DFT results

With ωB97M(2)//PBE0-D3(BJ), we obtain for the gas-phase reaction SiH2I2 → SiH2I + I a bond dissociation enthalpy, ΔH_298 of 302.0 kJ/mol.

With RPBE on r2SCAN geometries, we obtain for a single interstitial Ru atom in a-TiSi (relaxed from the largest voids, site-averaged) (remark: the same calculation in r2SCAN missed its lab check; a learned potential made the glass; a lower path may be missing; single hops understate the barrier to diffusion) a smallest single-jump activation barrier of 1.43 eV and a dissolution energy at the saddle point of the lowest-barrier hop, relative to bulk Ru of 0.40 eV.

With DFT-HSE06, we obtain for wurtzite-structure ZnO with an overall cation-site Mg fraction of 50% and the dopants filling adjacent cation layers along c in turn (σ = 0, Zn24Mg24O48 supercell) (remark: not checked against measurements) a kt² of 14.7 %.

With DFT-HSE06, we obtain for an N dangling bond (backed by three Ga) with O in place of the N near the interface of Al2O3 on GaN(0001) (interface 2 (Al2O3 on N-polar GaN(000-1)), 1.3 Å into the GaN) (remark: one site in one model; not checked against measurements) a passivation reaction energy (negative if exothermic) exchanging atoms with O2 molecules and N2 molecules (Fermi level at mid-gap of GaN) of -4.19 eV.

With HSE06 on r2SCAN geometries, we obtain for a Zn atom (neighbours O at 1.98, 1.98, 2.02 and 2.05 Å; nearest metal Ga at 2.98 Å; 2.67 Å from the defect) at an O vacancy (charge +2; the missing O was bonded to 1 In, 1 Ga and 1 Zn; nearest metals Ga at 2.3 Å, In at 2.5 Å, Zn at 2.7 Å, Ga at 2.7 Å and Ga at 3.2 Å) in amorphous InGaZnO4 (remark: such values missed their lab check; a learned potential made the glass) a ⁶⁷Zn NQCC (C_Q) of 48.6 MHz and a quadrupole asymmetry parameter η of 0.16.

Calculations on the carbon–vacancy pair in Si (charge +1, spin 1/2, about C3v symmetry, nucleus: Si with 4 Si at 2.35 to 2.41 Å, 3.75 Å from the atom with the most spin, mean of 6 alike) with DFT-HSE06 (remark: sensitive to the k-mesh; the isotropic part lacks core polarization) yield a ²⁹Si principal hyperfine coupling constant (smallest in magnitude) of -5.40 MHz, a ²⁹Si A-tensor principal component of second-largest magnitude of -5.84 MHz and a largest-magnitude principal value of the ²⁹Si hyperfine tensor of -10.1 MHz.

Calculations on Al(CH3)3Br/γ-TiAl(110) (Al-terminated) with r2SCAN+rVV10//rev-vdW-DF2 (remark: the same calculation in rev-vdW-DF2 missed its lab check; the slab's lower magnetic state isn't used) yield a formation energy relative to Al(s), HBr(g), CH4(g) and H2(g) of -0.08 eV.

With ωB97X-D3(BJ), we obtain for the encounter complex for gas-phase conversion of WO2Cl2 and Zn(C2H5)2 into WO2(C2H5)Cl and Zn(C2H5)Cl by ligand exchange (spin multiplicity 1) a Zn–Cl separation for the bond created by the reaction of 4.70 Å and a Mayer bond order of the Zn–Cl bond formed in the reaction of 0.00.

Calculations on an O vacancy holding one H in amorphous In-Ga-Zn oxide (In:Ga:Zn = 4:2:3) (charge +1, with H bonded to Zn at 1.70 Å, Zn at 1.71 Å, and 2.77 Å from the nearest O) with DFT-r2SCAN (remark: a learned potential made the glass; this method's wavenumbers just missed their lab check) yield a harmonic ν_max of H of 1276 cm⁻¹ and a Bader atomic charge of H of -0.44 e.

Calculations on an O atom (bonded to 1 Ga and 2 Zn; 3.52 Å from the defect) at interstitial H (charge +1; as a hydroxyl; nearest metals Zn at 2.5 Å, Zn at 2.7 Å, Zn at 2.8 Å, Ga at 2.8 Å and Ga at 3.1 Å) in amorphous Ga-Zn mixed oxide with a molar Ga-to-Zn ratio of 1:2 with HSE06 on r2SCAN geometries (remark: such values missed their lab check; a learned potential made the glass; includes a lasting rearrangement of the glass) yield a ¹⁷O QCC (C_Q) of 4.82 MHz.

With ωB97M-V/C-PCM//B3LYP-D4, we obtain for aqueous Sc-N scission with OH⁻ as the etching species (Sc(OH)2(H2O)-NHSc(OH)2(H2O) cluster for ScN) (hydrolytic pathway, 1 M etchant, 3 added explicit waters) (remark: this method missed its lab check; the change with temperature is unreliable; the metal has fewer neighbors than in many solids, so may react far more easily than its film; the metal may hold too few waters; ωB97M-V's barriers on metals are below measured ones; forms with a further bridge, which can be much lower, were left out) a log10 k (Eyring, per bond, k in s⁻¹, 80 °C, 1 M etchant) of 5.9.

With r2SCAN+rVV10, we obtain for the Wulff shape of polar orthorhombic (Pca21) HfO2 (polar axis c, with water at a chemical potential of -1.0 eV from a free molecule's energy at 0 K, built from the faces (001), (010), (011), (100), (101), (110), (111)) (remark: not checked against measurements) an area share of the (111) faces of 26 %, an area share of the (100) faces of 5 %, an area share of the (010) faces of 9 %, an area share of the (001) faces of 16 %, an area share of the (110) faces of 31 % and an area share of the (011) faces of 7 %.